Computed values

* ordered W0.6Mo0.4 [Fmmm, No. 69], -1% biaxial strain in the (001) plane: PBE density of states within about 0.2 eV of the Fermi level 0.542 states/eV per atom, mean in-plane stress, positive in tension -5.382 GPa